| crystal | system | theory | remark | result |
|---|---|---|---|---|
| bare TiN(100) surface | reaction InMe3 → C3H8In* + H* (by C-H scission, with the H going to the surface's N; InMe3 = trimethylindium), 1.16 nm² cell | r²SCAN+rVV10 | - | H-N distance at the transition state (a bond that the reaction forms) 1.18 Å; C-H distance at the transition state (a bond that the reaction breaks) 1.62 Å; lower bound on the transition state's imaginary frequency 703 cm-1 |
| AlN(10-10) fully covered by NH₂ on the top Al sites and H on the top N sites, one per site | reaction N-H* + Hf(NMe2)4 → N-Hf(NMe2)3* + HNMe2 (first ligand exchange), 0.93 nm² cell | r²SCAN+rVV10 | crowded by its periodic images | H-N distance at the transition state (a bond that the reaction forms) 1.33 Å; Hf-N distance at the transition state (a bond that the reaction forms) 2.33 Å; N-H distance at the transition state (a bond that the reaction breaks) 1.27 Å; Hf-N distance at the transition state (a bond that the reaction breaks) 2.41 Å; lower bound on the transition state's imaginary frequency 1118 cm-1 |
| β-Si₃N₄(0001) surface with OH and NH densities of 6.0 and 6.0 nm⁻², respectively | reaction EtOH → OEt* + H* (by O-H scission, opening one of the surface's Si-N bonds; EtOH = ethanol), 1.50 nm² cell | r²SCAN+rVV10 | the slab has a lower form | H-N distance at the transition state (a bond that the reaction forms) 1.42 Å; O-Si distance at the transition state (a bond that the reaction forms) 1.85 Å; O-H distance at the transition state (a bond that the reaction breaks) 1.11 Å; N-Si distance at the transition state (a bond that the reaction breaks) 2.02 Å; lower bound on the transition state's imaginary frequency 837 cm-1 |
| silanol-terminated SiO₂(101) in the α-cristobalite structure, αOH = 4.9 OH/nm² (single silanols only) | reaction Zn-O-H* + Hf(NMe2)4 → Zn-O-Hf(NMe2)3* + HNMe2 (next cycle's ligand exchange; following O-H* + ZnMe2 → O-ZnMe* + CH4 and then O-ZnMe* + H2O → O-Zn(OH)* + CH4; the grafted Zn is bonded to one O and one OH of the surface), 1.63 nm² cell | r²SCAN+rVV10 | - | H-N distance at the transition state (a bond that the reaction forms) 1.44 Å; Hf-O distance at the transition state (a bond that the reaction forms) 2.12 Å; O-H distance at the transition state (a bond that the reaction breaks) 1.13 Å; Hf-N distance at the transition state (a bond that the reaction breaks) 2.22 Å; lower bound on the transition state's imaginary frequency 746 cm-1 |
| hydroxylated m-ZrO₂(-111) with 4.5 bridging OH/nm² | reaction O-H* + Mo(NtBu)2(NMe2)2 → O-Mo(NtBu)2(NMe2)* + HNMe2 (Mo(NtBu)2(NMe2)2 = bis(tert-butylimido)bis(dimethylamido)molybdenum), 1.33 nm² cell | r²SCAN+rVV10 | - | H-N distance at the transition state (a bond that the reaction forms) 1.22 Å; Mo-O distance at the transition state (a bond that the reaction forms) 2.15 Å; O-H distance at the transition state (a bond that the reaction breaks) 1.23 Å; Mo-N distance at the transition state (a bond that the reaction breaks) 2.13 Å; lower bound on the transition state's imaginary frequency 428 cm-1; zero-point correction to the transition-state energy (relative to the separated reactants) 0.09 eV |